Calculated properties

[HSE06] hexagonal gallium mononitride, Mn_{Ga}-Sc_{Ga} complex, charge -1, spin 5/2, about Cs symmetry, nucleus: Ga with 4 N at 1.91 to 1.96 Å, 3.21 Å from the atom with the most spin, mean of 4 alike (remark: the isotropic part lacks core polarization): principal ⁶⁹Ga hyperfine value (smallest in size) = 8.84 MHz, principal ⁶⁹Ga hyperfine value (middle in size) = 9.51 MHz, principal ⁶⁹Ga hyperfine value (largest in size) = 11.0 MHz
[r2SCAN] O-deficient, Ba-doped monoclinic Hf0.5Zr0.5O2 (P21/c), 3.12% of cation sites holding Ba and 1.56% of O sites empty for charge neutrality, clamped to the polar phase's (111) plane at +3% biaxial strain, in its own lowest orientation, one quasi-random Zr16Hf15BaO63 cell (remark: not checked against measurements): energy relative to the polar Pca21 film = -45.3 meV per formula unit
[optB88-vdW on rev-vdW-DF2 geometries] bare GeO2(110) in the rutile structure, ordered monolayer of the alcohol C10H5F17O (R-OH → RO* + H*, R = 1H,1H,2H,2H-perfluorodecyl, H* on a surface anion), 2.8 molecules per nm², 1 per cell (remark: not checked against measurements; sensitive to the slab's thickness): reaction energy per molecule (from the uncoated surface and the gas, negative if favourable) = -2.64 eV
[r²SCAN-D4/SMD//B3LYP-D4 with 12 explicit outer waters] ligand substitution [Au(NO3)(H2O)3]²⁺ + NO3⁻ ⇄ [Au(NO3)2(H2O)2]⁺ + H2O in aqueous medium, ligand, in any protonation state: nitrate (remark: the same calculation in ωB97M-V/SMD missed its lab check; the method's mean absolute error on like measurements is 2.9 log units): log10 of the binding constant at 25 °C = 2.2
[HSE06 ΔSCF on r²SCAN+rVV10 geometries] hydroxylated monoclinic HfO2(001) surface (7.6 bridging OH/nm²), B atom (in B2H6; bonded to 3 H, and to O of the surface) of reacted B2H6 (rearranged), coverage 0.95 per nm² (remark: its lab check passed, but had no case like this; other products may be lower): core-level B 1s binding energy (from the vacuum level of the adsorbate-free surface, calibrated to one measured line) = 194.83 eV
[HSE06-D3(BJ)//r²SCAN+rVV10] (10-14)-oriented FeCl2 surface, reaction Fe(py)* + 2 Cl* → Fe vacancy + FeCl2(py)(g) (py = pyridine) at a top Fe atom (originally bonded to 5 Cl), 1.50 nm² cell (remark: not checked against measurements; includes a rearrangement of the surface; the vacancy's form may be peculiar to r2SCAN+rVV10): desorption energy of the etch product = 3.38 eV
[r²SCAN+rVV10] short-circuited Mo(110)/HfO2(001)/Mo(110) capacitor with a polar Pca2_1 film, 8 cation planes thick, bcc Mo strained to fit the film, abrupt single-domain model, polarization counted from cubic fluorite, with 1 O removed for each outermost cation at its top interface, polarized away from the top interface (remark: not checked against measurements): out-of-plane zero-field polarization of the structure in the film's middle (counted from cubic fluorite) = 60.3 μC/cm², electric displacement field in the film's middle = 62.2 μC/cm², out-of-plane strain in the film's middle (relative to the bulk at the same in-plane lattice) = -0.2 %, mean out-of-plane polar cation-anion offset in the bulk = 0.29 Å
[PBEsol on rescaled r²SCAN geometries] vanadium disilicide (VSi2) (P6222), P_{i}, under 1 bar each of PH3 and H2, if no compound forms (remark: not checked against measurements): log10 of the solubility in P atoms per host atom (100 °C) = -50.7, log10 of the solubility in P atoms per host atom (400 °C) = -28.1, log10 of the solubility in P atoms per host atom (800 °C) = -17.5
[HSE06 ΔSCF on r²SCAN+rVV10 geometries] OH-terminated α-cristobalite SiO2(101) bearing 4.9 single Si–OH groups per square nanometer, O atom (in C2H6ClO3Si; bonded to 2 O) of the adsorbed product of the step O-SiMe2Cl* + O3 → O-SiMeCl(OOOMe)* (earlier: SiMe2Cl2 binds at O-H and loses Cl as HCl), coverage 0.61 per nm² (remark: its lab check passed, but had no case like this; the product may have lower forms; less sure, as electrons probably drifted into a level that the hole pulls down): core-level O 1s binding energy (from the vacuum level of the adsorbate-free surface, calibrated to one measured line) = 541.08 eV, core-level O 1s binding-energy shift (relative to the substrate's own line) = 3.13 eV
[rev-vdW-DF2 on r²SCAN+rVV10 geometries] a-Zn2SiO4, reaction Si-O + NH3 → Si-NH2 + H-O of one molecule with one Si-O bond, at one 1.61 Å bond picked as typical, with the attacked Si bonded to 4 O, and the leaving O to 1 Si and 2 Zn at angles of 108° and 143° to the bond (remark: barely checked against measurements; a learned potential made the glass; other bonds change too; probably about 0.2 eV too low, to judge by coupled cluster on molecules; the search is unsure in glasses with a metal; the attacked bond doesn't fully break): transition-state energy (relative to the free gas and the empty glass) = 1.97 eV
[HSE06 ΔSCF on r²SCAN geometries] amorphous In-Ga-Zn-O (In:Ga:Zn = 2:1:3), nearest metal to an H on metal at interstitial H (charge -1) (remark: not checked against measurements; a learned potential made the glass; some sites include a lasting rearrangement of the glass; most sites probably have a lower form): scatter (1σ) of the core-level Ga 2p binding-energy shift (over 5 sites where that is Ga) = 0.29 eV, scatter (1σ) of the core-level In 3d binding-energy shift (over 6 sites where that is In) = 0.13 eV
[HSE06 on r²SCAN geometries] amorphous In-Ga-Zn-O (In:Ga:Zn = 3:1:1), O atom (bonded to 4 In; to 3 In without the defect; 2.96 Å from the defect) at an O vacancy (charge 0; the missing O was bonded to 2 In and 2 Zn; nearest metals In at 1.6 Å, In at 1.8 Å, Zn at 2.3 Å, Zn at 2.5 Å and Zn at 3.2 Å) (remark: such values missed their lab check; a learned potential made the glass; includes a lasting rearrangement of the glass): quadrupole coupling C_Q of ¹⁷O = 4.05 MHz
[PBEsol on HSE06 geometries] Al2O3 on As-terminated In0.5Ga0.5As(001), regular As-As bond with added 2 H (charge +2; 1.1 Å into the In0.5Ga0.5As from the interface; nearest its centre are H at 1.2 Å, As at 1.9 Å and H at 1.9 Å) in a stack (remark: atoms' shifts narrowly missed their lab check; one small model of the interface; the alloy is an ordered stand-in; atoms move off their sites): initial-state Al 2p binding-energy shift caused by the defect (one atom 5.3 Å from the defect's centre) = 0.51 eV, initial-state O 1s binding-energy shift caused by the defect (one atom 5.6 Å from the defect's centre) = 0.43 eV
[TASK] O vacancy near the interface of HfO2/SiO2 on the Si(110) substrate, 1.2 Å into the amorphous SiO2 from interface 1, the upper (110) face of Si against SiO2, at a site bonded to 2 Si (remark: one site in one model; the defect moves or rebonds away from this site; not converged with the cell's size; the same calculation in HSE06 missed its lab check): effective correlation energy U (charge +1) = -1.32 eV, effective correlation energy U (charge 0) = 2.64 eV
[CCSD(T)//ωB97X-D3(BJ)] gas-phase ion-pair formation e⁻ + Ti(OMe)4 → Ti(OMe)3⁺ + OCH3⁻ + e⁻ (remark: not checked against measurements): thermochemical threshold energy at 0 K = 9.18 eV
[r2SCAN] near-interface V_Ge in a SiO2/Si0.5Ge0.5(001) stack (Si0.5Ge0.5 strained to the Si lattice), 9.1 Å into the Si0.5Ge0.5 from interface 2, at a site bonded to 2 Ge + 2 Si, Fermi level at the VBM of Si0.5Ge0.5, against Ge (remark: one site in one model; a nearby site is lower; a lower state of another sort isn't counted; not converged with the cell's size; not checked against measurements): formation energy (charge -2) = 3.56 eV